Simulation summary

Q: What does transition-state theory on r2SCAN+rVV10 (no better than guessing on published processes) give for the initial uptake of tetrakis(dimethylamido)hafnium after the inhibitor butylphosphonic acid (100 Pa; a layer with a one-molecule gap in each cell wherever it stays) on TiN(111), with a full layer of O in the places of the next N, and H on one O in three versus amorphous HfO2 with 6.7 OH per nm² (precursor at 10 Pa) (remark: this method missed its lab check on sticking probabilities; first steps on ideal surfaces, not a film's selectivity; one patch of a glass that a learned potential made; this approach missed its lab check on selectivity; uptake on HfO2 may be too high; uptake on oxidised TiN is rough)?
A: The log10(rate on oxidised TiN / rate on HfO2) at 150 °C is 0.0 and the log10(rate on oxidised TiN / rate on HfO2) at 250 °C is 0.9.